DFT results

Calculations on MnP-type PtSi with PBE yield a near-Fermi-level density of states (DOS, window half-width ≈ 0.2 eV) of 0.245 states/eV per atom.
Calculations on a cubic Ti₂C(001) slab (t_film = 8.6 Å) with PBEsol yield a near-Fermi-level density of states (DOS, window half-width ≈ 0.2 eV) of 0.625 states/eV per atom.
With PBEsol+D3, we obtain for cubic PbGe (F4̄3m) a near-Fermi-level density of states (DOS, window half-width ≈ 0.2 eV) of 0.200 states/eV per atom and an average Fermi velocity of 7.990 10⁵ m/s.
Calculations on the (110) surface of HfTiSi4 (F222) (4.3 Å film) with PBEsol yield a near-Fermi-level density of states (DOS, window half-width ≈ 0.2 eV) of 0.497 states/eV per atom.
With r2SCAN, we obtain for a WC-type MoC(112̄0) slab (t_film = 8.7 Å) a near-Fermi-level density of states (DOS, window half-width ≈ 0.2 eV) of 0.420 states/eV per atom.
Calculations on PdAl2 (Fm-3m) with PBE yield a near-Fermi-level density of states (DOS, window half-width ≈ 0.2 eV) of 0.390 states/eV per atom and an average Fermi velocity of 10.52 10⁵ m/s.
Calculations on a (010) film of NiTi (about 10 Å thick, with Pt for the outermost Ni) with r2SCAN yield a near-Fermi-level density of states (DOS, window half-width ≈ 0.2 eV) of 1.025 states/eV per atom.
With PBE, we obtain for an anti-CdCl2-type Y₂C(112̄0) slab (t_film = 3.6 Å) a near-Fermi-level density of states (DOS, window half-width ≈ 0.2 eV) of 0.948 states/eV per atom.